{"formula": "monoclinic BaBi2O4", "sg": "C2/m, #12", "xc": "RS-DDH", "calculated band gap E_g [eV]": 4.2}
{"formula": "monoclinic Si3Ge3N8", "sg": "Cc, #9", "xc": "WC", "calculated band gap E_g [eV]": 3.5}
{"formula": "hexagonal YHBr2", "sg": "P63/mmc, #194", "case": "-2.4% equibiaxial strain in (0001)", "xc": "rVV10", "calculated band gap E_g [eV]": 3.4}
{"formula": "hexagonal VCrIr3Mn3", "sg": "P-6m2, #187", "xc": "DFT (PBEsol)", "calculated band gap E_g [eV]": 0.0}